Simulation summary

We ran GGA-PBEsol on orthorhombic Sc4Bi3Te in Cmmm and found that its B0 is 66 GPa.
We ran r2SCAN+rVV10 on monoclinic Ag2Al2Se3S in C2 and found that its B0 is 53 GPa.
We ran r2SCAN+rVV10 on triclinic CsSnTeSe2 in P-1 and found that its B0 is 17 GPa.
When orthorhombic Ba4FeTaO8 in Cmmm is calculated with r²SCAN, the B0 is 109 GPa.
We ran r²SCAN on trigonal Sc6Zr2O in P-3m1 and found that its B0 is 76 GPa.
When tetragonal Ce3GeO8 in I-42m is calculated with r²SCAN, the B0 is 166 GPa.
We ran r²SCAN on Sc7Ir2Te2 in Imm2 and found that its B0 is 85 GPa.
When monoclinic La3N2 in C2/m is calculated with r2SCAN+rVV10, the B0 is 69 GPa.
When rhombohedral ordered Zr0.8Ti0.2C in R-3m is calculated with r²SCAN, the B0 is 234 GPa.
We ran LDA on orthorhombic GaSbO4 in Cmmm and found that its B0 is 214 GPa.
When trigonal BiTiRuO6 in P312 is calculated with r²SCAN, the B0 is 149 GPa.
When orthorhombic CaPtSn in Pnma is calculated with r²SCAN, the B0 is 89 GPa.
We ran r2SCAN+rVV10 on Hf3Si in P42/n and found that its B0 is 136 GPa.
We ran r2SCAN+rVV10 on Sc2MgO in P63/mmc and found that its B0 is 84 GPa.
We ran r²SCAN on tetragonal DyScSb in P4/nmm and found that its B0 is 75 GPa.
We ran r²SCAN on Zn3Al2S6 in R3 and found that its B0 is 54 GPa.